First-principles data

## non-crystalline Ge29As33Se38
DFT (r2SCAN) results
remark: a learned potential made the glass
static dielectric constant: 16.4

## non-crystalline Sb50S50 (at.%)
r2SCAN with HSE06's shift results
remark: a learned potential made the glass; this method failed a lab check: Tauc gap, between like materials
calculated Tauc optical gap: 1.14 eV

## non-crystalline Si0.91Al0.09O0.387N1.046
DFT (r2SCAN) results
remark: a learned potential made the glass
static dielectric constant: 7.57

## amorphous Al64Nb19Ti17 oxide
DFT (r2SCAN) results
remark: a learned potential made the glass
static dielectric constant: 14.8

## non-crystalline (HfO2)0.551(MgO)0.368(Al2O3)0.081
r2SCAN+rVV10 results
remark: a learned potential made the glass
density: 6.983 g cm⁻³
E: 142 GPa
mean number of nearest neighbours around a cation: 5.62
bond length averaged over all bonds: 2.046 Å
ΔE_form: -3.44 eV atom⁻¹

## non-crystalline Si8As45Te47
r2SCAN+D3 results
remark: a learned potential made the glass
energy of formation per atom: 0.0958 eV atom⁻¹

## non-crystalline (SiO2)0.458(GeO2)0.337(B2O3)0.127(P2O5)0.078
r2SCAN with HSE06's shift results
remark: a learned potential made the glass
calculated Tauc optical gap: 5.53 eV
RI at 633 nm: 1.536

## non-crystalline Ge30As24Te15Se31
r2SCAN with HSE06's shift results
remark: a learned potential made the glass; this method failed a lab check: Tauc gap, between like materials
calculated Tauc optical gap: 0.805 eV

## non-crystalline Ge6As17Se64.7S12.3
a learned potential results
density: 3.888 g cm⁻³
total atom concentration: 32.46 atoms/nm³
average coordination number Z: 2.295

## non-crystalline Ge16Te11Se73
r2SCAN+rVV10 results
remark: a learned potential made the glass
density: 4.361 g cm⁻³
E: 13.9 GPa
average atomic coordination: 2.35
bond length averaged over all bonds: 2.417 Å
ΔE_form: -0.0520 eV atom⁻¹

## non-crystalline (Ta2O5)0.504(BaO)0.496
DFT (r2SCAN) results
remark: a learned potential made the glass
static dielectric constant: 13.7

## non-crystalline (In2O3)0.421(Ga2O3)0.167(ZnO)0.254(SnO2)0.159
DFT (r2SCAN) results
remark: a learned potential made the glass
static dielectric constant: 14.6

## amorphous Sn77In23 oxide
r2SCAN+rVV10 results
remark: a learned potential made the glass
density: 6.574 g cm⁻³
E: 121 GPa
mean number of nearest neighbours around a cation: 5.87
bond length averaged over all bonds: 2.092 Å
ΔE_form: -1.74 eV atom⁻¹

## non-crystalline Si0.7Al0.3O0.831N0.68
r2SCAN+rVV10 results
remark: a learned potential made the glass
density: 2.870 g cm⁻³
E: 164 GPa
mean number of nearest neighbours around a cation: 4.06
bond length averaged over all bonds: 1.734 Å
ΔE_form: -2.09 eV atom⁻¹

## a-Co76B24
DFT (r2SCAN) results
remark: a learned potential made the glass
density: 8.295 g cm⁻³
average atomic coordination: 12.2
bond length averaged over all bonds: 2.382 Å
ΔE_form: 0.0155 eV atom⁻¹

## non-crystalline Ge32Te51.7S16.3
hybrid DFT (HSE06) results
remark: a learned potential made the glass
calculated bandgap without tail states: 1.54 eV